First-principles data

- CoNiAl4 (space group P4/mmm): r2SCAN+rVV10 (remark: doubtful) alloy formation enthalpy from the Fm-3m parent compounds CoAl2 and NiAl2 -2.262 meV/atom